DFT results

β-lutetium orthoborate, -2% biaxial strain in the (0001) plane
functional: r2SCAN
unit-cell parameter a: 4.829 Å
c-axis length: 16.59 Å
ρ_calc: 6.951 g/cm³
⟨d_NN⟩: 1.543 Å
minimum first-shell distance around O: 1.374 Å
longest O bond length in the first coordination shell: 1.374 Å
experimental value: unstrained LuBO3 (calcite type, R-3c): a = 4.913, c = 16.214 Å; unstrained LuBO3 (phase not stated): density = 6.9 g/cm³

WMo3O12 in Pm, +1% biaxial strain in the (001) plane
functional: rev-vdW-DF2
unit-cell parameter a: 3.908 Å
lattice constant b: 3.759 Å
c-axis length: 13.95 Å
ρ_calc: 5.380 g/cm³
⟨d_NN⟩: 1.781 Å
minimum first-shell distance around Mo: 1.681 Å